First-principles data

We ran HSE06 on Co on Si's site in diamond cubic Si [Fd-3m] (charge -2, spin 3/2, about Td symmetry, nucleus: Si with 4 Si at 2.35 to 2.36 Å, 7.71 Å from the atom with the most spin, mean of 12 alike) (remark: sensitive to the k-mesh) and found that its Voronoi atomic spin population ρ is 0.004 electrons and its N$_{p}$↑ − N$_{p}$↓ in the atom's PAW sphere is 0.002 electrons.
We ran HSE06 on S replacing O ($\mathrm{S_{O}}$) in m-HfO$_{2}$ (charge +1, spin 1/2, on the O site with 3 Hf at a mean 2.08 Å, about C1 symmetry, nucleus: O with 3 Hf at 2.07 to 2.14 Å, 2.58 Å from the atom with the most spin) (remark: this charge is never the stable one) and found that its ¹⁷O A-tensor eigenvalue of smallest magnitude is -1.23 MHz, its oxygen-17 hyperfine interaction tensor eigenvalue with the middle absolute value is -1.44 MHz, its ¹⁷O principal hyperfine coupling constant (largest in magnitude) is -14.5 MHz and its core spin-polarisation contribution to A$_{iso}$(¹⁷O) is 3.40 MHz.
When H in place of O at the 180° domain wall on (010) in polar orthorhombic (Pca21) HfO2 (with the tetragonal pattern kept and the polar layers in register, charge +1, defect at (0.25, 0.75, 0.25) of the non-polar parent's cell, 3-fold O site, one defect per 53 Å² of wall, wall moving with oxygen staying in its cation tetrahedron) is calculated with r2SCAN+rVV10 (remark: not checked against measurements; uncorrected for its images' field, which can attract the wall), the ΔE‡ of the domain-wall step through the defect, easier direction is 0.117 eV, the barrier to the wall stepping through the defect in the less favourable direction is 0.117 eV, the overall DW propagation barrier across the defect site (easier direction) is 0.308 eV and the overall DW propagation barrier across the defect site (harder direction) is 0.315 eV.
We ran r2SCAN on an O atom (neighbours Zn at 1.99 Å (which has 4 O), Zn at 2.01 Å (3 O), Zn at 2.05 Å (4 O), In at 2.12 Å (5 O); 2.96 Å from the defect) at an O vacancy holding one H (charge -1; as H on metal; the missing O was bonded to 4 Zn; nearest metals Zn at 1.8 Å, Zn at 1.9 Å, Zn at 2.1 Å, Zn at 2.7 Å and Zn at 3.1 Å) in non-crystalline In-Zn oxide of metal composition In:Zn = 1:5 (remark: such values missed their lab check; a learned potential made the glass; it may ionize in a larger cell; metals trap two of the electrons, and in HSE06 such forms are almost never as stable as charge +1; the sign means little, as η is near 1) and found that its C_Q (e²qQ/h) of ¹⁷O is -0.97 MHz and its quadrupole asymmetry parameter η is 0.99.
When benzene adsorbed on bare Cu(111) (coverage 1.14 × 10¹⁴ cm⁻², molecular state) is calculated with r2SCAN+rVV10, the surface distortion energy is 0.03 eV, the adsorbate distortion energy is 0.01 eV, the ΔE$_{int}$ of the deformed adsorbate and slab is -0.83 eV and the nonlocal correlation contribution to the adsorption energy (dispersion) is -0.52 eV.
When one HCl molecule in a-SiOCN containing 11 at.% H (Si$_{40}$O$_{40}$N$_{18}$C$_{10}$H$_{14}$ cell) (static geometry at the minimum-energy site of one simulation cell, centre 3.17 Å from the closest atom of the guest-free glass, closest contact H···N = 1.87 Å) is calculated with r2SCAN+rVV10 (remark: the glass is a bond-switching model; for the intact gas, which may also react with the glass), the highest harmonic frequency of the guest (host atoms fixed) is 2320 cm^-1, the 2nd highest harmonic frequency from the guest-only partial Hessian is 630 cm^-1, the rigid-host harmonic frequency ω of guest mode 3 (in descending order of frequency) is 600 cm^-1, the harmonic vibrational frequency of the guest's 4th highest mode with the glass atoms frozen is 100 cm^-1, the harmonic vibrational frequency of the guest's 5th highest mode with the glass atoms frozen is 50 cm^-1 and the harmonic vibrational frequency of the guest's 6th highest mode with the glass atoms frozen is 40 cm^-1.
When Ti solute atom at the [001] symmetric tilt Σ5 (210) grain boundary in face-centred cubic Rh (Rh substitutional site, 1.9 Å off the boundary plane, 1 solute/0.81 nm²) is calculated with r2SCAN (remark: this method missed its lab check), the segregation energy relative to a substitutional site in bulk Rh (negative = favorable segregation) is 0.01 eV.
When host Zr-O bond close to the interface of an amorphous ZrO$_{2}$ film on amorphous SiO$_{2}$ (2.1 Å into the amorphous ZrO2 from interface 1, total charge 0, reaction: Zr-O + H2O → Zr-OH + H-O) is calculated with RPBE (remark: one path at one site in one model; the bonds that change differ from those named; an end point may not be fully relaxed; may include a change elsewhere in the stack; the path dips below its end; not checked against measurements), the energy difference between final and initial states, E$_{f}$ − E$_{i}$ is 1.02 eV.
We ran ωB97M-V/C-PCM//B3LYP-D4 on Ti–O bond cleavage in Ti(OH)$_{2}$F-OTi(OH)$_{3}$ (a cluster model of TiO$_{2}$) by HF together with H$_{3}$O⁺ in aqueous solution (3 extra explicit H2O, [preassociated etchant] = 1 M, via initial coordination of the entering group to the metal) (remark: this method missed its lab check; the vibrations don't confirm a saddle; includes the metal's uptake of water; the metal may hold too few waters; forms with a further bridge, which can be much lower, were left out) and found that its Gibbs free energy of the first transition state (Ti-F bond formation and 2 H transfers) relative to the separated reactants at 25 °C is 36.8 kJ/mol.
When the bimolecular gas-phase addition step H$_{2}$ + MoO$_{2}$I$_{2}$ → MoH(O)(OH)I$_{2}$ is calculated with ωB97X-D3(BJ), the Hirshfeld charge of the molybdenum atom in the product is 0.70 e.
We ran LAK on RhPb [P6/mmm] (r2SCAN structure) and found that its mean Fermi velocity v$_{F}$ is 8.52 ×10⁵ m/s.
When the reaction P-O + HCl → P-Cl + H-O of one molecule with one P-O bond in phosphosilicate glass (P/Si molar ratio 0.125, simulated as Si$_{32}$P$_{4}$O$_{74}$) (at one 1.58 Å bond picked for a low transition state, with the attacked P bonded to 4 O, and the leaving O to 1 P and 1 Si at an angle of 137° to the bond, with the molecule beside it, before it reacts) is calculated with r2SCAN+rVV10 (remark: the glass is a bond-switching model), the net Bader charge of the phosphorus atom under attack is 3.78 e, the leaving O Bader charge is -1.59 e, the partial charge (Bader) on the molecule's Cl is -0.48 e and the Bader charge q(H) of the transferred atom is 0.44 e.
When the reaction Ru(EtCp)(dmpd)* → Ru(cyclo[C(CHCH3)CHCHCHCH])(dmpd)* + H* on Ru(0001) precovered with 7.5 NH per nm² (1.59 nm² cell, dmpd: 2,4-dimethylpentadienyl) is calculated with harmonic transition-state theory on rev-vdW-DF2 (remark: this method missed its lab check on clean surfaces' barriers; any barrier to entering the layer is left out; may be too fast, as any rise to the separated fragments isn't counted), the log10 of the reactive sticking probability at 300 °C, assuming no blocking by the layer is -4.8.
When Ir(MeCp)(chd) adsorbed on Ir(111) (chd: 1,3-cyclohexadiene) is calculated with r2SCAN+rVV10//rev-vdW-DF2 (remark: the same calculation in rev-vdW-DF2 missed its lab check on binding energies), the harmonic free energy of adsorption at 10 Pa and 200 °C is -0.18 eV, the harmonic free energy of adsorption at 10 Pa and 300 °C is 0.12 eV and the harmonic free energy of adsorption at 10 Pa and 400 °C is 0.41 eV.
We ran PBE0-D3(BJ)//ωB97X-D3(BJ) on the gas-phase dissociative ionization e⁻ + SiEt(NMe2) → SiEt + NMe2⁺ + 2 e⁻ (remark: not checked against measurements; a ground state's spin is unsure; the ion is taken intact, though it has a lower isomer) and found that its thermodynamic threshold energy at 0 K is 12.53 eV.
We ran LAK + Landauer transport on the Σ9(221)[1-10] STGB in CsCl-type RuAl with P substituted for Al (solute coverage 3.75 atoms/nm²) (remark: the same calculation in r2SCAN missed its lab check on pure metals' clean boundaries; may not be converged) and found that its excess specific resistance relative to the clean boundary is 0.178 fΩ m², its area-specific resistance is 1.08 fΩ m², its R̄ is 59.8 % and its area-normalized Landauer conductance is 0.5541 ×10¹⁵ S/m².